Calculated properties

bare amorphous InGaZnO4 substrate, surface Zn atom (bonded to 3 O, and to S of the adsorbate; 1.5 Å below the adsorbate-free surface's top heavy atom; one of 2 alike) beside reacted EtSH (split into C2H5S (on Zn) and H (on O)), surface coverage 0.86 nm⁻²
functional: r2SCAN ΔSCF on r2SCAN+rVV10 geometries
remark: its lab check passed, but had no case like this; one small patch, and a learned potential made the glass; other products may be lower
core-level Zn 2p3/2 binding-energy shift (relative to the substrate's own line): 0.14 eV
initial-state part of the Zn 2p3/2 shift (relative to the substrate's own line): 0.29 eV
final-state (screening) part of the Zn 2p3/2 shift (relative to the substrate's own line): -0.15 eV